First-principles data

Calculations on NaBi2TaO6 (R3) ((10-10) in-plane biaxial strain of -3%) with SevenNet-l3i5 (machine-learned potential) yield a volume per atom of 14.5 Å3/atom. Calculations on CuZn2AlS4 (I-42m) with r2SCAN (remark: without LO-TO splitting) yield a highest-frequency Γ mode without LO–TO splitting of 435 cm^-1. With r2SCAN, we obtain for NaVI3 (P63/mmc) (remark: not the ground state) a frequency of the lowest Γ-point optical mode (negative values denote imaginary frequencies) of -78.50 cm^-1. With PBEsol, we obtain for LaIr3Rh2 (P6/mmm) a theoretical bandgap energy of 0.00 eV.